First-principles data

[r²SCAN] MoHgO4 (C2/c, monoclinic): static εr = 11.6
[r²SCAN] A-type Y2O3: static εr = 18.8 [measured: Y2O3 (cubic, Ia-3): static permittivity = 15]
[PBEsol] LaAsO4 (I41/a, tetragonal): static εr = 15.5
[PBEsol] BeNaAs (P63/mmc, hexagonal) (remark: doubtful): static εr = 12.4